First-principles data

4H-silicon carbide [P6$_3$mc], B$_{Si}$, 4H polytype, charge 0, spin 1/2, on the hexagonal site of Si, about Cs symmetry, nucleus: C with 4 Si at 1.89 Å, 2.96 Å from the atom with the most spin, mean of 2 alike
functional: DD-PBE0 on HSE06 geometries
isotropic HFCC for ¹³C: 11.2 MHz
dipolar ¹³C hyperfine coupling constant T (A∥ = a$_{iso}$ + 2T): 5.59 MHz
spin density integrated over the atom's Voronoi cell: 0.050 electrons

cubic diamond (carbon), O$_{C}$–Va$_{C}$ center, charge -2, spin 1, about Cs symmetry, nucleus: C with 3 C at 1.49 to 1.50 Å, 2.69 Å from the atom with the most spin, mean of 2 alike
functional: r2SCAN on HSE06 geometries
remark: in a test radical the isotropic part was over 25% off the all-electron value
isotropic HFCC for ¹³C: 148 MHz
dipolar ¹³C hyperfine coupling constant T (A∥ = a$_{iso}$ + 2T): 27.5 MHz